Calculated properties

With DFT (r2SCAN), we obtain for Cu1 Se2 Zn1 in R3m (+2% biaxial strain in (0001), no Poisson relaxation) an avg. NN distance r_NN of 2.429 Å, a shortest Cu–neighbor distance in the first coordination shell of 2.411 Å and a maximum first-shell Cu–neighbour separation r_max of 2.437 Å.
With DFT (PBEsol), we obtain for In1 O2 Sb1 in R-3m (in the InNbO₂ lattice) an avg. NN distance r_NN of 2.409 Å and an average of the 6 shortest interatomic distances from the Sb site of 2.282 Å.
Calculations on Cd7 Si1 in P4/mmm (under uniaxial strain of +1% in the [001] direction, other dimensions fixed) with DFT (PBEsol) (remark: doubtful: the k-mesh, or the interpolation on it, may be too coarse) yield an avg. NN distance r_NN of 3.058 Å, a shortest Si–neighbor distance in the first coordination shell of 3.058 Å and a maximum first-shell Si–neighbour separation r_max of 3.066 Å.
Calculations on a two-dimensional (2D) nanosheet of Hf3 S5 Te1 (in-plane ε_xx = ε_yy = +1.5%) with DFT (PBE) yield an avg. NN distance r_NN of 2.604 Å, a z_max − z_min of the atomic positions of 3.276 Å, a shortest S–neighbor distance in the first coordination shell of 2.564 Å and a maximum first-shell S–neighbour separation r_max of 2.571 Å.
With DFT (PBEsol), we obtain for As1 Ga6 P2 Sb3 in P3m1 (+4.5% [0001]/[11-20] shear strain) an avg. NN distance r_NN of 2.467 Å, a shortest Ga–neighbor distance in the first coordination shell of 2.357 Å and a maximum first-shell Ga–neighbour separation r_max of 2.655 Å.
Calculations on Zr2SiGe in Immm (on the lattice of Ti2SiGe) with DFT (r2SCAN) yield an avg. NN distance r_NN of 2.615 Å and an average of the 12 shortest interatomic distances from the Zr site of 2.801 Å.
Calculations on Hg2TeS in R-3m (on the lattice of In2TeS) with DFT (PBE) yield an avg. NN distance r_NN of 2.952 Å and an average of the 6 shortest interatomic distances from the Hg site of 3.000 Å.
Calculations on a two-dimensional (2D) nanosheet of S1 Te1 W1 with DFT (PBE) yield an avg. NN distance r_NN of 2.539 Å, a z_max − z_min of the atomic positions of 3.484 Å, a unit cell dimension a of 3.322 Å and an average of the 6 shortest interatomic distances from the W site of 2.598 Å.
Calculations on C1 Ge3 Si3 Sn1 in Cm (+3% biaxial strain in (001), no Poisson relaxation) with DFT (PBEsol) yield an avg. NN distance r_NN of 2.222 Å, a shortest Si–neighbor distance in the first coordination shell of 1.925 Å and a maximum first-shell Si–neighbour separation r_max of 2.427 Å.
Calculations on Bi3 Se4 in R-3m (under uniaxial strain of +1.6% in the [1-100] direction, other dimensions fixed) with PBE+D3(BJ) yield an avg. NN distance r_NN of 2.914 Å, a shortest Se–neighbor distance in the first coordination shell of 2.866 Å and a maximum first-shell Se–neighbour separation r_max of 3.163 Å.
With DFT (PBEsol), we obtain for Li2 Nb1 O6 Ta1 in R-3 (+2.4% biaxial strain in (0001), no Poisson relaxation) an avg. NN distance r_NN of 2.012 Å, a shortest Nb–neighbor distance in the first coordination shell of 1.994 Å and a maximum first-shell Nb–neighbour separation r_max of 1.994 Å.
Calculations on NaMnO₂ (sodium manganese dioxide) in C2/m (in the NaNiO₂ lattice) with DFT (r2SCAN) yield an avg. NN distance r_NN of 2.006 Å and an average of the 6 shortest interatomic distances from the Mn site of 2.027 Å.
Calculations on MnPO₄ (manganese(III) phosphate) in Cmcm (+2% biaxial strain in (001), no Poisson relaxation) with DFT (PBE) yield an avg. NN distance r_NN of 1.610 Å, a shortest P–neighbor distance in the first coordination shell of 1.544 Å and a maximum first-shell P–neighbour separation r_max of 1.575 Å.
With DFT (PBEsol), we obtain for Hf1 O9 Sr3 Ti2 in P-3m1 (+3% biaxial strain in (0001), no Poisson relaxation) an avg. NN distance r_NN of 2.153 Å, a shortest Ti–neighbor distance in the first coordination shell of 1.975 Å and a maximum first-shell Ti–neighbour separation r_max of 2.009 Å.
Calculations on Mo1 Se2 Te2 W1 in P3m1 (-1.5% biaxial strain in (0001), no Poisson relaxation) with PBE+D3(BJ) yield an avg. NN distance r_NN of 2.587 Å, a shortest Mo–neighbor distance in the first coordination shell of 2.524 Å and a maximum first-shell Mo–neighbour separation r_max of 2.698 Å.
With DFT (r2SCAN), we obtain for a two-dimensional (2D) nanosheet of InCl₃ (indium(III) chloride) an avg. NN distance r_NN of 2.537 Å, a z_max − z_min of the atomic positions of 2.893 Å, a unit cell dimension a of 6.466 Å and an average of the 2 shortest interatomic distances from the Cl site of 2.537 Å.